Calculated properties

When the (100) facet of Ca2Cu3O5 (Cmmm, orthorhombic) (5.8 Å thick) is calculated with HISS (remark: doubtful: it includes the strain energy of another functional's geometry), the surface energy is 1.08 J/m2.
When the (010) facet of alpha-Nb2C (Pnma, orthorhombic) (7.7 Å thick) is calculated with r2SCAN+SOC (remark: doubtful: it includes the strain energy of another functional's geometry), the surface energy is 3.21 J/m2.
We ran DFT (r2SCAN) on the (10-10) facet of Ca3RhGa3Ge2 (P-62m, hexagonal) (17.8 Å thick) and found that its surface energy is 0.97 J/m2.
We ran hybrid DFT (HSE06) on the (010) facet of La5YSb6 (C2/m, monoclinic) (13.6 Å thick) (remark: doubtful: it includes the strain energy of another functional's geometry) and found that its surface energy is 0.99 J/m2.